Computed values

Formula & Symmetry & System & Method & Result \\
\hline
RuSbAs & P21/c & (010) surface, 6.4 Å thick & DFT-r2SCAN & mean distance to the nearest neighbour 2.471 Å; distance between the film's outermost nuclei 5.083 Å; shortest distance between two atoms 2.377 Å \\
Hf2ZrTiS8 & Pm & ultrathin sheet, N = 2 layers & HSE06+D3 & mean distance to the nearest neighbour 2.486 Å; height between the outermost atoms 8.940 Å; mean spacing of the layers 5.990 Å \\
Hg2SeTe & P-4m2 & (100) surface, 6.7 Å film & DFT-r2SCAN & mean distance to the nearest neighbour 2.690 Å; distance between the film's outermost nuclei 4.999 Å; shortest distance between two atoms 2.630 Å \\
HfTiNbSn & P4mm & (110) surface, 9.9 Å thick & DFT-r2SCAN & mean distance to the nearest neighbour 2.815 Å; distance between the film's outermost nuclei 8.161 Å; shortest distance between two atoms 2.727 Å \\